Calculated properties

Formula  Space group  System  Functional  Largest local spin magnetic moment μ_spin [μB]
Ca₃BN₃  No. 123  V_N⁰ defect (5-fold site), supercell of 28 atoms  r²SCAN  0.092